Within DFT (r2SCAN), trigonal Fe6Ta4O19 (iron tantalum oxide) (P-31m, #162) is found to have a shear modulus of 30 GPa and a Young's modulus of 83 GPa.
tetragonal BaLa2Se4 (barium lanthanum selenide) (I-42d, #122) was studied in DFT (r2SCAN), where its shear modulus equals 29 GPa and its Young's modulus equals 73 GPa.
Within r²SCAN+rVV10, Ga3Te4I (C2) is found to have a shear modulus of 16 GPa and a Young's modulus of 40 GPa.
ScV2O6 (Cm) was studied in r²SCAN+U+rVV10, where its shear modulus equals 31 GPa and its Young's modulus equals 78 GPa.
Within DFT (r2SCAN), orthorhombic FeAlB (iron aluminum boride) (Cmcm, #63) is found to have a shear modulus of 108 GPa and a Young's modulus of 269 GPa.
tetragonal YCoC (yttrium cobalt carbide) (P42/mmc, #131) was studied in DFT (r2SCAN), where its shear modulus equals 68 GPa and its Young's modulus equals 175 GPa.
Within DFT (r2SCAN), Lu2MoFe3 (R-3m) is found to have a shear modulus of 51 GPa and a Young's modulus of 134 GPa.
Within DFT (r2SCAN), Cr2Be (I4/mcm) is found to have a shear modulus of 95 GPa and a Young's modulus of 209 GPa.
Within DFT (r2SCAN), tetragonal Fe2PtH (iron platinum hydride) (I4mm, #107) is found to have a shear modulus of 57 GPa and a Young's modulus of 155 GPa.
orthorhombic Sr2TiO3 (strontium titanium oxide) (Immm, #71) was studied in DFT (r2SCAN), where its shear modulus equals 66 GPa and its Young's modulus equals 163 GPa.
cubic Ba2Ga4Ge13 (barium gallium germanide) (Fd-3m, #227) (nonmagnetic calculation) was studied in DFT (r2SCAN), where its shear modulus equals 47.6 GPa and its Young's modulus equals 113 GPa.
Within DFT (r2SCAN), Mn4C (Pm-3m) is found to have a shear modulus of 94 GPa and a Young's modulus of 215 GPa.
cubic intermetallic Pd3Pb (Pm-3m, #221) was studied in DFT-PBEsol, where its shear modulus equals 55 GPa and its Young's modulus equals 147 GPa.
Within r²SCAN+rVV10, triclinic (ClO2F)2·HF (P1, #1) is found to have a shear modulus of 5 GPa and a Young's modulus of 12 GPa.
orthorhombic HgV2O6 (mercury vanadium oxide) (Pbcn, #60) was studied in r²SCAN+rVV10, where its shear modulus equals 41 GPa and its Young's modulus equals 111 GPa.
orthorhombic ThFe2SiC (Cmcm, #63) was studied in DFT (r2SCAN), where its shear modulus equals 90 GPa and its Young's modulus equals 223 GPa.
tetragonal CuFe2O4 (copper iron oxide) (P4122, #91) was studied in r²SCAN+U, where its shear modulus equals 61 GPa and its Young's modulus equals 166 GPa. In experiments on CuFe2O4 (phase not stated), the Young's modulus is 150 GPa (298 K, approximate).
Mg3VO4 (Cmmm) was studied in DFT (r2SCAN), where its shear modulus equals 126 GPa and its Young's modulus equals 304 GPa.
tetragonal BeSeO4 (I-4, #82) was studied in DFT (r2SCAN), where its shear modulus equals 29 GPa and its Young's modulus equals 68 GPa.
Within r²SCAN+rVV10, tetragonal CaMg2Se3 (calcium magnesium selenide) (I4/mmm, #139) is found to have a shear modulus of 41 GPa and a Young's modulus of 101 GPa.
SrGa2BiAs (Pm) was studied in r²SCAN+rVV10, where its shear modulus equals 28 GPa and its Young's modulus equals 70 GPa.
Zn9Fe3N8 (P-1) was studied in DFT (r2SCAN), where its shear modulus equals 55 GPa and its Young's modulus equals 147 GPa.
Within r²SCAN+U, CoFeF5 (P-1) is found to have a shear modulus of 35 GPa and a Young's modulus of 88 GPa.
TiMn2N (I4/mmm) was studied in DFT (r2SCAN), where its shear modulus equals 102 GPa and its Young's modulus equals 245 GPa.